Computed values

amorphous SiO2 with 4.1 F per nm², etch step (*O)2SiF2 + ClF3(g) → (*O)SiF3 + *OClF2 (ClF3 breaking the Si-O back bond; once the site has reacted with 1 HF), at the Si that starts bonded to F at 1.56, F at 1.57, O at 1.60 and O at 1.60 Å, whose 1.60 Å bond breaks, 1.45 nm² cell
functional: r2SCAN+rVV10
remark: one patch of a glass that a learned potential made; one site of one small amorphous model; the surface is metastable, as it has a lower form; charges from the smooth valence density
Bader charge on the reacting Si in the TS: 3.29 e
Bader charge on the reacting O in the TS: -1.37 e
Bader charge on the reacting Cl in the TS: 1.28 e
Bader charge on the reacting F in the TS: -0.77 e

β-Si3N4(0001) with a mixed termination of 6.0 NH and 6.0 Cl per nm², etch step (*N)SiCl3 + HF(g) → *NH + SiCl3F(g) (HF breaking the last Si-N back bond; once the site has reacted with 2 HCl), 1.50 nm² cell
functional: r2SCAN+rVV10
remark: includes the strain of a crowded layer; charges from the smooth valence density
Bader charge on the reacting Si in the TS: 2.91 e
Bader charge on the reacting N in the TS: -2.14 e
Bader charge on the reacting F in the TS: -0.79 e
Bader charge on the reacting H in the TS: 0.59 e

diamond (111) face with all other surface sites capped by H atoms, reaction SiH2(g) → SiH2* (addition to dangling bonds; the Si atom bridges the two sites) at two neighbouring top atoms (bare C and bare C), 0.88 nm² cell
functional: r2SCAN+rVV10
Bader charge on the reacting Si atom in the transition state: 2.08 e